DFT results

Task: estimate the MACE-MPA-0 (machine-learned potential) result for YSc2In3N6 (Cm, No. 8).
Answer: Voigt–Reuss–Hill shear modulus 91.28 GPa, Young's modulus (Voigt–Reuss–Hill average) 229.8 GPa, Poisson's ratio νH in the Hill approximation 0.259, vL (polycrystal) 6.547 km s⁻¹, polycrystalline transverse sound velocity 3.735 km s⁻¹ and θD from the mean sound velocity 527.7 K

Q: What does r²SCAN give for Pb2SnSe3 (Cmcm, No. 63) (remark: doubtful: it includes the strain energy of another functional's geometry)?
A: The ΔEf is -0.6 eV atom⁻¹.